Computed values

formula; case; method; remark; m_Be at the transition state (TS) of the lowest-barrier hop [Bohr magnetons]; closest-atom distance from Be at the transition state of the lowest-barrier diffusion hop [Å]
additional beryllium atom in the amorphous W39Si23N38 matrix; relaxed from the largest voids, mean over sites; r2SCAN meta-GGA; a learned potential made the glass; 0; 1.63